Calculated properties

| Crystal | Space group | Method | Result |
|---|---|---|---|
| Ba₂SmInS₅ | No. 36 | r²SCAN+rVV10 | NN In–S separation 2.41 Å; NN Sm–S separation 2.68 Å; NN Ba–S separation 3.14 Å |
| Mg₂Pt₃Zn₄ | No. 12 | r2SCAN | shortest Zn–Zn distance 2.59 Å; NN Pt–Zn separation 2.63 Å; NN Mg–Pt separation 2.65 Å |
| Ba₂BiAmO₆ | No. 12 | r2SCAN | NN Am–O separation 2.15 Å; NN Bi–O separation 2.30 Å; NN Ba–O separation 2.70 Å |
| MnNi2 | I41/amd | r2SCAN | NN Mn–Ni separation 2.49 Å |